CoZnO2 in Pc, neutral point defect V_{Co}, 32-atom cell, chemical potentials of the pure elements
functional: PBEsol
formation energy: 0.09 eV

magnesium silicide (Mg2Si) in Fm-3m, (311) facet, slab thickness = 17.2 Å
functional: HSE06
electron affinity: 3.59 eV

TaIrAl in P-62m, point defect Mn_{Ir} (next to 6 Al, 2 Ir and 3 Ta), 1-in-9 replacement
functional: r2SCAN
lattice constant a: 7.396 Å
lattice constant c: 2.926 Å
mean distance from the doped site to its 11 nearest neighbours: 2.652 Å
change in volume per atom: -0.784 %

Mg2HfPd9 in P4/mmm, neutral point defect V_{Pd} (site 2 of 4), 48-atom cell, chemical potentials of the pure elements
functional: PET-MAD-S 1.6 (machine-learned potential)
formation energy: 1.40 eV

ThOPo in P4/nmm
functional: r2SCAN+D3(BJ)
lattice constant a: 4.064 Å
lattice constant c: 9.070 Å
density: 10.13 g/cm³
mean distance to the nearest neighbour: 2.726 Å
mean spacing of the layers: 9.070 Å

NaCdAs in Pnma
functional: HSE06
theoretical smallest direct gap: 0.252 eV

Sc3IrGa3 in C2/m, neutral point defect V_{Sc} (9-fold site), supercell of 42 atoms
functional: mBEEF
density of states within about 0.4 eV of the Fermi level: 0.659 states/eV per atom

Ru4AuAl5 in P4/mmm
functional: OFR2
density of states within about 0.2 eV of the Fermi level: 0.527 states/eV per atom

Sr2PdO4 in Pbam, (010) facet, slab thickness = 9.8 Å
functional: OFR2
electron affinity: 2.75 eV

SrFeCoSi2, (100) film, about 12 Å thick, with Ca for the outermost Sr
functional: PBEsol
magnetic moment: 0.13 μB per atom

HgZn2S3 in R3m, (11-20) surface, 3.9 Å film
functional: r2SCAN
theoretical band gap: 2.58 eV

ordered In0.25Ga0.75N in R3m, neutral point defect In_{Ga} (site 2 of 3), supercell of 32 atoms
functional: HSE06
mean outward shift of the defect site's first shell of neighbours: 0.133 Å
largest shift of a host atom: 0.183 Å

Mg5AgIn4 in P4/mmm, (110) facet, slab thickness = 9.2 Å
functional: PET-OMat-S (machine-learned potential)
surface energy: 0.54 J/m²

Sc4S5Se in C2/m, (010) surface, 3.7 Å film
functional: rev-vdW-DF2
theoretical smallest direct gap: 1.581 eV

GaAl3AsP2Bi in Cm
functional: HISS
hole mass (harmonic mean over directions): 0.228 m_e
shear modulus (Hill average): 46.04 GPa
Young's modulus (Hill average): 115.2 GPa
highest zone-centre vibration of the computed cell: 412.0 cm⁻¹
Poisson's ratio (Hill average): 0.251
longitudinal speed of sound in a polycrystal: 5.591 km/s

CaRhSb2 in R3m, (11-20) facet, slab thickness = 8.5 Å
functional: r2SCAN
mean distance to the nearest neighbour: 2.722 Å
distance between the film's outermost nuclei: 6.999 Å
shortest distance between two atoms: 2.565 Å